DFT results

r2SCAN+rVV10 predicts that a surface W atom (bonded to 10 W, and to O and C of the adsorbate; level with the adsorbate-free surface's top heavy atom) beside reacted CoCp(CO)2 (split into C6H5CoO (on W) and CO (on W)) on bare W(110) slab (coverage 0.88 per nm²) (remark: other products may be lower) has a shortest W–W bond of 2.69 Å, a longest W–W bond length of 3.32 Å, a substrate–adsorbate bond distance d(W–O) of 2.12 Å and a substrate–adsorbate bond distance d(W–C) of 2.25 Å.